DFT results

| formula | space group | system | theory | remark | ¹⁹⁵Pt principal hyperfine coupling constant (smallest in magnitude) [MHz] | middle-magnitude principal ¹⁹⁵Pt HFCC [MHz] | ¹⁹⁵Pt hyperfine A-tensor eigenvalue of greatest magnitude [MHz] | core-polarization contribution to the isotropic ¹⁹⁵Pt hyperfine coupling [MHz] |
|---|---|---|---|---|---|---|---|---|
| HfZrO4 | Pc | Pt on Hf's site, polar orthorhombic phase, Hf and Zr in alternate (001) planes, charge +1, spin 1/2, about C1 symmetry, nucleus: Pt with 6 O at 1.92 to 2.06 Å, part of the defect, 1.92 Å from the atom with the most spin | HSE | transition-metal guests' couplings missed their lab check; much of the isotropic part may be the PAW potential's error; the orbital term is left out, and may be large | -393 | -428 | -796 | -590 |